HSE06-D3(BJ)//r2SCAN+rVV10 gives the ligand transfer F* + Ga(CH3)3 → CH3* + GaF(CH3)2, which hands CH3 to a top Zn atom (originally bonded to 4 F and 1 O) on fluorinated wurtzite ZnO (10-10) surface with an F coverage of 11.9 nm⁻² (lateral cell area of 1.34 nm²) (remark: r2SCAN+rVV10 missed its lab check on barriers; a higher saddle may lie on the way; a lower path may exist; a more strongly bound state lies off this path; the barrier may be largely the molecule's release from another site; the surface is metastable, as it has a lower form) an overall barrier (largest rise from any state to a later one, desorption included) of 1.34 eV.